DFT results

According to HSE06+D3, C₁₄H₈Fe₂N₆O₄S₄ [#2] (at 6 GPa) has a hole conductivity effective mass (directional harmonic mean) of 1.569 m_e and a maximum site-projected spin moment of 3.199 Bohr magnetons.

According to HSE06 hybrid DFT, NaCaLuF₆ [#143] has an E_f of -3.90 eV atom⁻¹.

According to LAK, CsPbI3 [Cmcm] (remark: doubtful) has an electron band mass of 0.49 m_e.

According to rVV10, C12H10I2CdN2O4 [P-1] has an E_f of -0.43 eV atom⁻¹.

According to r2SCAN meta-GGA, LiLa2FeO6 [R-3] (-3% biaxial strain in the (11-20) plane, other dimensions held) (remark: not the ground state) has a maximum site-projected spin moment of 2.398 Bohr magnetons, a strain-induced change in total energy of 22.66 meV atom⁻¹ and an average of the two in-plane principal stresses (tension taken as positive) of -11.78 GPa.

At the HSE12s level, WO₂ (tungsten dioxide) [#141] (remark: doubtful: it includes the strain energy of another functional's geometry) shows a ΔE relative to the rutile structure of 152.5 meV atom⁻¹.

At the HSE06+D3(BJ) level, VS₃ [#2] shows a net magnetization of 0.00 μB/atom.

According to HSE06 hybrid DFT, MgZn₃Hg₂Te₆ [#5] has a computed band gap E_g of 1.48 eV.